{"compound": "YCu3Ga2", "space_group": "Cmmm", "system": "neutral Ga vacancy, 36-atom cell, from the pure elements", "method": "DFT (LDA)", "remark": "doubtful: it includes the strain energy of another functional's geometry", "defect formation energy [eV]": 2.02}
{"compound": "BiF₆HgNa", "space_group": "P3", "system": "neutral fluorine vacancy (next to 2 Bi, 8 F, 1 Hg and 1 Na), supercell size: 27 atoms, reference: pure elements", "method": "DFT (LDA)", "remark": "doubtful: it includes the strain energy of another functional's geometry", "defect formation energy [eV]": 4.32}
{"compound": "DyTl", "space_group": "Pm-3m", "system": "neutral thallium vacancy, Tl-rich limit, 32-atom supercell", "method": "SevenNet-0 (machine-learned potential)", "defect formation energy [eV]": 0.73}
{"compound": "Rb2CdCl2Br2", "space_group": "I4/mmm", "system": "neutral Cu interstitial, 35-atom cell, from the pure elements", "method": "DFT-PBEsol", "defect formation energy [eV]": 1.98}
{"compound": "SrMg4Zn", "space_group": "Pmma", "system": "neutral Mg-on-Sr antisite, 48-atom cell, from the pure elements", "method": "DFT-PBEsol", "defect formation energy [eV]": 0.99}
{"compound": "AgAl₃Ni", "space_group": "P3m1", "system": "neutral silver vacancy, supercell size: 45 atoms, reference: pure elements", "method": "optB88-vdW", "remark": "doubtful: it includes the strain energy of another functional's geometry", "defect formation energy [eV]": 0.15}
{"compound": "fluorite AmO₂", "system": "neutral oxygen vacancy, Am-rich limit, 24-atom supercell", "method": "mBEEF", "remark": "doubtful: it includes the strain energy of another functional's geometry", "defect formation energy [eV]": -2.30}
{"compound": "Ge₃Y₅", "space_group": "P6₃/mcm", "system": "neutral interstitial xenon, Ge-rich limit, 32-atom supercell", "method": "DFT-PBEsol", "defect formation energy [eV]": 3.39}
{"compound": "SnSiGe2", "space_group": "Pmc21", "system": "neutral Ge vacancy (site 4 of 4), 32-atom cell, from the pure elements", "method": "GAM", "remark": "doubtful: it includes the strain energy of another functional's geometry", "defect formation energy [eV]": 0.95}
{"compound": "Al₅As₃InP₃", "space_group": "P3m1", "system": "neutral phosphorus-on-arsenic antisite defect (site 1 of 3), supercell size: 36 atoms, reference: pure elements", "method": "DFT-PBEsol", "defect formation energy [eV]": -0.28}
{"compound": "Al2O3", "space_group": "P63/mmc", "system": "neutral Al vacancy (5-fold site), 40-atom cell, Al-rich", "method": "vdW-DF-C09", "remark": "doubtful: it includes the strain energy of another functional's geometry", "defect formation energy [eV]": 11.63}
{"compound": "BiC₂SnY₄", "space_group": "P-6m2", "system": "neutral yttrium vacancy (site 1 of 2), supercell size: 32 atoms, reference: pure elements", "method": "PET-OMAD-S (machine-learned potential)", "defect formation energy [eV]": 4.45}
{"compound": "Ca₂Co₄Ge₃P", "space_group": "P4mm", "system": "neutral germanium-on-phosphorus antisite defect, supercell size: 40 atoms, reference: pure elements", "method": "MACE-MPA-0 (machine-learned potential)", "defect formation energy [eV]": 1.02}
{"compound": "Al₂Ga₅Sb₇", "space_group": "R3m", "system": "neutral gallium-on-antimony antisite defect (site 1 of 7), supercell size: 42 atoms, reference: pure elements", "method": "DFT-PBEsol", "remark": "doubtful: it relaxed to a cell whose proportions differ from the given one's by over 8%", "defect formation energy [eV]": 1.04}
{"compound": "In₅IrZr", "space_group": "P4/mmm", "system": "neutral zirconium-on-indium antisite defect (12-fold site), supercell size: 28 atoms, reference: pure elements", "method": "r²SCAN+SOC", "remark": "doubtful: it includes the strain energy of another functional's geometry", "defect formation energy [eV]": -0.49}
{"compound": "CaRu6P4", "space_group": "P-6m2", "system": "neutral N interstitial, 33-atom cell, from the pure elements", "method": "DFT-PBEsol", "defect formation energy [eV]": 1.55}
{"compound": "Zr6InAl", "space_group": "Pm-3", "system": "neutral In vacancy, 32-atom cell, from the pure elements", "method": "DFT-r2SCAN", "defect formation energy [eV]": 3.79}
{"compound": "Zn4SSe3", "space_group": "P3m1", "system": "neutral Se vacancy (site 2 of 3), 32-atom cell, from the pure elements", "method": "DFT-HSE06", "defect formation energy [eV]": 3.87}
{"compound": "Si₁₅Sn", "space_group": "P3m1", "system": "neutral silicon vacancy (site 2 of 15), Sn-rich limit, 64-atom supercell", "method": "DFT-r2SCAN", "defect formation energy [eV]": 0.93}
{"compound": "O₆Sb₂U", "space_group": "C2/m", "system": "neutral oxygen vacancy (next to 1 Sb), supercell size: 36 atoms, reference: pure elements", "method": "MS-PBEl", "remark": "doubtful: it includes the strain energy of another functional's geometry", "defect formation energy [eV]": 3.58}
{"compound": "AsGa₆P₄Sb", "space_group": "C222", "system": "neutral arsenic-on-gallium antisite defect (next to 4 P), supercell size: 48 atoms, reference: pure elements", "method": "DFT (LDA)", "remark": "doubtful: it includes the strain energy of another functional's geometry", "defect formation energy [eV]": 2.08}
{"compound": "BGa₃P₄", "space_group": "Amm2", "system": "neutral phosphorus interstitial, supercell size: 32 atoms, reference: pure elements", "method": "PET-OMat-S (machine-learned potential)", "defect formation energy [eV]": 0.85}
{"compound": "AgGa7", "space_group": "Fm-3m", "system": "neutral Ga interstitial, 32-atom cell, Ag-rich", "method": "optPBE-vdW", "remark": "doubtful: it includes the strain energy of another functional's geometry", "defect formation energy [eV]": 1.50}
{"compound": "Hf₃Se₈Ti", "system": "neutral selenium vacancy (site 4 of 4) in a sheet, supercell size: 36 atoms, reference: pure elements", "method": "DFT-HSE06", "remark": "doubtful: it includes the strain energy of another functional's geometry", "defect formation energy [eV]": 3.42}
{"compound": "Ga5NAs4", "space_group": "Imm2", "system": "neutral As vacancy (site 1 of 2), 30-atom cell, from the pure elements", "method": "DFT-HSE06", "remark": "doubtful: it includes the strain energy of another functional's geometry", "defect formation energy [eV]": 3.02}
{"compound": "Sc3Ag4Ge2", "space_group": "P31m", "system": "neutral Ag interstitial, 27-atom cell, from the pure elements", "method": "OFR2", "remark": "doubtful: it includes the strain energy of another functional's geometry", "defect formation energy [eV]": 2.25}
{"compound": "LaScGa6", "space_group": "P4/mmm", "system": "neutral Sc vacancy, 32-atom cell, from the pure elements", "method": "SOGGA", "remark": "doubtful: it includes the strain energy of another functional's geometry", "defect formation energy [eV]": 2.89}
{"compound": "TaWIr6", "space_group": "P4/mmm", "system": "neutral Ir-on-Ta antisite, 32-atom cell, from the pure elements", "method": "DFT-r2SCAN", "defect formation energy [eV]": 3.33}
{"compound": "Y2Co3Ge", "space_group": "P63/mmc", "system": "neutral Y vacancy, 36-atom cell, from the pure elements", "method": "MACE-MPA-0 (machine-learned potential)", "defect formation energy [eV]": 1.01}
{"compound": "BaO₄U", "space_group": "Pbcm", "system": "neutral oxygen vacancy (site 2 of 3), supercell size: 24 atoms, reference: pure elements", "method": "DFT-PBEsol", "defect formation energy [eV]": 5.13}
{"compound": "Pd₅Se₈", "space_group": "I-4m2", "system": "neutral selenium interstitial, Pd-rich limit, 26-atom supercell", "method": "DFT-HSE06", "remark": "doubtful: it includes the strain energy of another functional's geometry", "defect formation energy [eV]": 1.28}
{"compound": "PtSeTe", "space_group": "P3m1", "system": "neutral Se-on-Pt antisite (site 2 of 5), 45-atom cell, from the pure elements", "method": "optB88-vdW", "remark": "doubtful: it includes the strain energy of another functional's geometry", "defect formation energy [eV]": 1.36}